Simulation summary

1. Pm2RhSi3 (P6/mmm): r²SCAN K$_{0}$ 108 GPa
2. Sr(OH)Cl (strontium chloride hydroxide) (P6$_{3}$mc): r²SCAN K$_{0}$ 40 GPa